Simulation summary

crystal; space group; theory; result
LaCu3Co4O12; Im-3; r2SCAN+U; "magnitude of the Cu quadrupole coupling constant 75.0 MHz; highest-frequency Cu NQR line 37.6 MHz; Vzz at the Co nucleus -1.23 ×10²¹ V/m²; EFG asymmetry (Co) 0.88; magnitude of the Co quadrupole coupling constant 12.5 MHz; highest-frequency Co NQR line 2.45 MHz"
Ba2MgO2Cl2; I4/mmm; r²SCAN; "magnitude of the Mg quadrupole coupling constant 19.9 MHz; highest-frequency Mg NQR line 5.98 MHz; Vzz at the O nucleus -2.34 ×10²¹ V/m²; EFG asymmetry (O) 0.72; magnitude of the O quadrupole coupling constant 1.45 MHz; highest-frequency O NQR line 0.402 MHz"